DFT results

Calculations on orthorhombic MnNbTa (Ima2, No. 46) with MACE-MPA-0 (machine-learned potential) yield a compression modulus of 213 GPa.
With PBEsol, we obtain for tetragonal Ir2TaMg (I4/mmm, No. 139) (remark: without LO-TO splitting) a highest optical phonon frequency at Γ of 342 1/cm.